At the DFT (PBEsol) level, a (110)-oriented SrTiO3/CaTiO3 perovskite superlattice (1 and 3 cation planes in turn, stress-free, space group Pcc2, pseudocubic axes a ≤ b) (remark: not checked against measurements; omits the quantum motion that keeps real SrTiO3 non-polar) shows a mean Ti polar displacement along the a axis of 0.000 Å, an average polar displacement of Ti along b of 0.000 Å and a mean polar displacement Δ_Ti along c of 0.143 Å. At the HISS + transition-state theory with r2SCAN prefactors level, hydrogen interstitial (H_i) in amorphous In-Ge oxide with In:Ge = 5:1 (model 3 (155 atoms/cell)) (remark: a learned potential made the glass; the activation energy is too high, to judge by measurements on In-Ga-Zn oxides) shows an activation energy for defect diffusion (charge +1, 100–400 °C) of 1.26 eV and a log D0 (base 10, D0 in cm²/s) from the Arrhenius relation D = D0 exp(-Ea/kT), q = +1, 100 to 400 °C of -1.3. At the LAK on r2SCAN geometries level, an O atom (bonded to 3 Ga; 2.17 Å from the defect) at interstitial H (charge -1; as a hydroxyl; nearest metals Zn at 2.6 Å, Zn at 2.7 Å, Ga at 2.7 Å, In at 2.8 Å and Ga at 2.9 Å) in amorphous phase of In-Ga-Zn-O with 1:3:2 cation stoichiometry (remark: such values missed their lab check; a learned potential made the glass; metals trap two of the electrons, and in HSE06 such forms are almost never as stable as charge +1) shows a C_Q(¹⁷O) of 5.52 MHz. According to DFT (PBEsol), the band of the twist of CH2 bonded to C and N (mixed with the rock of CH3 bonded to C; the lower in wavenumber of 2 such; one mode per cell) at the reacting site before the step O-H* + (O)2Hf(NEtMe)2* → (O)3Hf(NEtMe)* + HNEtMe (earlier: Hf(NEtMe)4 binds at O-H and loses NEtMe as HNEtMe, then the grafted group loses NEtMe as HNEtMe to another O-H) on a-SiO2 (4.1 OH/nm²) (1.5 nm² per periodic cell) (remark: such values missed their lab check in r2SCAN+rVV10; one small patch, and a learned potential made the glass) has a harmonic frequency of 1229 cm⁻¹.